[rev-vdW-DF2] the reaction HCN* → CH* + N* on Rh(111) (remark: not checked against measurements): reaction energy for separately adsorbed reactants and products = -0.73 eV
[r²SCAN+rVV10] pristine W(110), reaction Ru(tmm)(CO)3 → C7H5O3Ru* + H* (by C-H scission; Ru(tmm)(CO)3 = tricarbonyl(trimethylenemethane)ruthenium) at a full inhibitor layer of aniline (bound by aniline → C6H6N* + ½ H2; 2.0 per nm²), 1.48 nm² cell (remark: not checked against measurements; no path to this product was searched): reaction energy with the products still adsorbed, referenced to the separated reactants = -2.59 eV
[rev-vdW-DF2] elementary step *SiI3OH → *SiI2OH + *I on tetragonal-phase MoSi2(110) with mixed Mo/Si termination (remark: not checked against measurements): reaction energy for separately adsorbed reactants and products = -0.79 eV
[RPBE//rev-vdW-DF2] elementary step SiHOC(CH3)(CHC(CH3)(O))(ads) → acac(ads) + SiH(ads) on the Ru(10-11) surface, acac: acetylacetonate (remark: not checked against measurements): reaction energy for separately adsorbed reactants and products = -0.85 eV